DFT results

crystal	system	theory	remark	weakening of adsorption relative to the clean surface (positive if weaker) [eV]
Ru(acac)2(CO)2 adsorbed on Ru(10-15) precovered with 1.2 acac per nm²	1.69 nm² cell, acac: acetylacetonate	RPBE//rev-vdW-DF2	the same calculation in rev-vdW-DF2 missed its lab check on clean surfaces; an adsorbed state may be short-lived; it binds differently on the clean surface	2.07
Si₂H₆ adsorbed on a silicon-terminated Mo₃Si(110) slab precovered with 17.7 fluorine atoms per nm²	periodic surface cell of 1.35 square nanometres	RPBE//rev-vdW-DF2	the same calculation in rev-vdW-DF2 missed its lab check on clean surfaces; the surface itself rearranges; it may split as it lands; an adsorbate has partly split; it binds differently on the clean surface	0.95
NO on Mo(110) with preadsorbed ethylbenzene (1.7 molecules/nm²)	1.75 nm² cell, PhEt: ethylbenzene	r2SCAN+rVV10//rev-vdW-DF2	the same calculation in rev-vdW-DF2 missed its lab check on clean surfaces; the search may have missed a lower arrangement of the layer; the clean surface's cell may differ in width	-0.13
AlH(CH3) adsorbed on Al-terminated Al3Ti(110) precovered with 15.0 F per nm²	1.4 nm² cell	optB88-vdW//rev-vdW-DF2	the same calculation in rev-vdW-DF2 missed its lab check on clean surfaces; the surface itself rearranges; the layer has a lower arrangement that the search missed; may include a further rebuilding of the surface; it binds differently on the clean surface	-0.21
AlI₃ on Al/Ni-terminated NiAl(110) with preadsorbed acac (2.4 nm⁻²)	1.64 nm² cell, acac: acetylacetonate	RPBE//rev-vdW-DF2	the same calculation in rev-vdW-DF2 missed its lab check on clean surfaces; it may split as it lands; the clean surface's cell may differ in width	1.49
SiH₃Cl/C₆H₆-covered tetragonal MoSi₂(112) (Si-terminated, 1.8 C₆H₆/nm²)	periodic surface cell of 1.65 square nanometres	r2SCAN+rVV10//rev-vdW-DF2	the same calculation in rev-vdW-DF2 missed its lab check on clean surfaces; the clean surface's cell may differ in width	-0.07
SiH3SiH2 adsorbed on Si-terminated TaSi2(10-12) precovered with 7.9 Br per nm²	1.53 nm² cell	rev-vdW-DF2	this method missed its lab check on clean surfaces; the surface itself rearranges; an adsorbed state may be short-lived; the layer has a lower arrangement that the search missed; may include a further rebuilding of the surface; the clean surface was searched harder than the layer	1.99